Simulation summary

r²SCAN run on ScHfGe₄ (space group Amm2) finished: unscreened Drude ħω_p = 4.42 eV, minimum unscreened plasma energy over polarizations = 2.91 eV, first (lowest) plasmon energy = 17.74 eV, −ε′/ε″ (633 nm) = 0.09, total solar absorptance of an opaque surface = 40 %, T_lum (film thickness 10 nm) = 21 %
r²SCAN run on CoRh2Ir (space group I-4m2) finished: ρλ product along the least favorable axis = 7.46 ×10⁻¹⁶ Ω m², spin polarization of the current = -27 %
r²SCAN run on Zr₃Co₂Zn (space group P4/mmm) finished: absolute value of the nuclear quadrupole coupling constant of zinc = 1.75 MHz, maximum zinc nuclear quadrupole resonance (NQR) frequency = 0.524 MHz
r²SCAN run on Y₂Ir₂Zn₃ (space group C2/m) finished: hyperbolic bandwidth = 0.00 eV, avg. Im ε_inter for λ from 800 to 2500 nm = 43